Calculations on a C atom (in a molecule with no bond to the surface; bonded to 3 H and C; one of 4 alike) of intact adsorbed SiH2(NEt2)2 on a-SiO$_{2}$ functionalized with OH at 4.1 groups/nm² (adsorption density 0.69 nm⁻²) with r²SCAN+rVV10 (remark: one small patch, and a learned potential made the glass; the surface is metastable, as it has a lower form) yield a bond length C-H of 1.09 Å, a bond length C-C of 1.52 Å and a height above the adsorbate-free surface's top heavy atom of 1.7 Å.